Computed values

We ran HSE06+D3(BJ) on trigonal zirconium tin platinum selenide (Zr$_2$SnPtSe$_8$) (P3m1) ((0001) biaxial strain, ε = +1%) and found that its calculated smallest direct gap is 1.071 eV, its total energy per atom referenced to zero strain is 2.223 meV per atom and its average in-plane stress (σ$_{xx}$ + σ$_{yy}$)/2 (tensile > 0) is 1.524 GPa.

When BaMg2P2O8 (P-3) is calculated with r²SCAN, the calculated smallest direct gap is 5.515 eV.